Calculated properties

- Cs2Li2As (#166): rev-vdW-DF2 depth of the highest occupied state below the vacuum level in an isolated layer 2.51 eV, vacuum level offset ΔE_vac between the two sides of an isolated layer 0.00 eV, computed bandgap difference ΔEg (isolated layer minus bulk crystal) 0.00 eV, total magnetic moment per area of an isolated single layer 0 μB per nm², E_exf per unit area 18.9 meV/Å^2
- Hf3Se2 (#139): vdW-DF-cx depth of the highest occupied state below the vacuum level in an isolated layer 4.05 eV, vacuum level offset ΔE_vac between the two sides of an isolated layer 0.00 eV, computed bandgap difference ΔEg (isolated layer minus bulk crystal) 0.00 eV, total magnetic moment per area of an isolated single layer 0 μB per nm², E_exf per unit area 35.0 meV/Å^2